With PBEsol, we obtain for a (101̄0) slab of rhombohedral Ba₂Au₆ZnGa (space group R3̄m, rhombohedral) (film thickness 7.9 Å) a work function Φ of 3.87 eV.
With r2SCAN, we obtain for the (110) surface of Co4PdAl5 (space group P4/mmm) (7.9 Å film) a work function Φ of 4.89 eV.
Calculations on a (001) slab of tetragonal Rh₄Ni (space group I4/mmm, tetragonal) (film thickness 18.2 Å) with HSE06 yield a work function Φ of 5.20 eV.
Calculations on a (001) slab of orthorhombic LaZrCu (space group Cmcm, orthorhombic) (film thickness 12.3 Å) with HISS yield a work function Φ of 3.48 eV.
With PBEsol, we obtain for the (110) surface of Ti8C2N3 (space group C2/m) (10.2 Å film) a work function Φ of 3.38 eV.
With r2SCAN+rVV10, we obtain for a sheet of W2SnTe3SSe2 a work function Φ of 4.85 eV.
With PBEsol, we obtain for a 2D sheet of TiV₂Se₆ a work function Φ of 5.17 eV.
With r2SCAN+SOC, we obtain for a (101) slab of tetragonal Pt₅Zn₄Ga (space group P4/mmm, tetragonal) (film thickness 8.4 Å) (remark: doubtful: the cells may differ in a second way, such as a distortion that only some of them made, so their differences needn't come from the stated change) a work function Φ of 4.91 eV.
Calculations on a (112̄0) slab of trigonal Hf₃NbC₂Si₂ (space group P3m1, trigonal) (film thickness 6.4 Å) with PBEsol yield a work function Φ of 3.43 eV.
Calculations on the (100) surface of Co3Ni (space group Pmmn) (4.0 Å film) with HSE06 (remark: doubtful) yield a work function Φ of 4.44 eV.
Calculations on a (100) slab of orthorhombic Au₄Si (space group C222₁, orthorhombic) (film thickness 11.7 Å) with HSE06 yield a work function Φ of 4.80 eV.
Calculations on a (100) slab of tetragonal CaPdAuAg (space group I4̄m2, tetragonal) (film thickness 8.3 Å) with HISS yield a work function Φ of 3.24 eV.
With HSE06, we obtain for a (100) slab of orthorhombic Nb₃N (space group Pnma, orthorhombic) (film thickness 8.2 Å) a work function Φ of 3.58 eV.
Calculations on a (100) slab of tetragonal BaCaPt (space group P4/nmm, tetragonal) (film thickness 9.4 Å) with optPBE-vdW yield a work function Φ of 2.76 eV.
Calculations on a (110) slab of tetragonal Ti₂NiAu (space group P4mm, tetragonal) (film thickness 6.7 Å) with HISS yield a work function Φ of 4.38 eV.
Calculations on a (010) slab of monoclinic Ir₇Rh₃ (space group C2/m, monoclinic) (film thickness 5.7 Å) with PBEsol yield a work function Φ of 5.34 eV.
Calculations on a (101̄1) slab of rhombohedral Zr₃O₂ (space group R3̄c, rhombohedral) (film thickness 11.5 Å) with PBEsol yield a work function Φ of 2.95 eV.
With r2SCAN, we obtain for a (001) slab of orthorhombic Cs₂HgBr (space group Cmcm, orthorhombic) (film thickness 5.2 Å) a work function Φ of 1.71 eV.
With r2SCAN+D3(BJ)-ATM, we obtain for the (110) surface of YScCu (space group I4mm) (11.7 Å film) a work function Φ of 3.03 eV.
With r2SCAN, we obtain for the (110) surface of ZrTa3Ga2 (space group Fmm2) (6.7 Å film) a work function Φ of 3.99 eV.
With r2SCAN, we obtain for a (101̄1) slab of hexagonal CaMg₆Zn₆ (space group P6/mmm, hexagonal) (film thickness 12.6 Å) a work function Φ of 3.85 eV.
Calculations on the (10-10) surface of IrCu3 (space group P63/mmc) (9.0 Å film) with HSE06 yield a work function Φ of 4.69 eV.
With rev-vdW-DF2, we obtain for the (100) surface of CaLa2Ru (space group C2/m) (6.3 Å film) a work function Φ of 2.72 eV.
With LDA+SOC, we obtain for a (010) slab of monoclinic PtSeTe (space group P2₁/m, monoclinic) (film thickness 9.8 Å) a work function Φ of 5.11 eV.